{"formula": "Na4Ni3O8Te", "sg": "R-3m", "xc": "r²SCAN", "D_calc [g/cm³]": 5.07, "E_coh [eV per atom]": 4.17}
{"formula": "C2KLaO6", "sg": "Pmc2_1", "xc": "GGA-PBE", "calculated VBM–CBM gap [eV]": 3.9}
{"formula": "Ba2CoMnO6", "sg": "Cmc2_1", "xc": "r2SCAN+U", "net magnetization [μ_B/atom]": 0.0}
{"formula": "AgBr6KPd", "sg": "R3", "xc": "r²SCAN", "enthalpy of formation [eV per atom]": -0.7}
{"formula": "MnZnSb", "sg": "P21/m", "xc": "r2SCAN+rVV10", "modulus of rigidity [GPa]": 39, "E [GPa]": 96}
{"formula": "AcBaHfO6Sc", "sg": "I-4", "xc": "r²SCAN", "enthalpy of formation [eV per atom]": -3.7}
{"formula": "FeAl2O4 (iron(II) aluminate)", "sg": "I4_1/amd", "xc": "r2SCAN+U", "calculated VBM–CBM gap [eV]": 2.8}
{"formula": "CaBe2Ge2-type Ir2LaSi2", "xc": "GGA-PBE", "bulk modulus B_0 [GPa]": 165}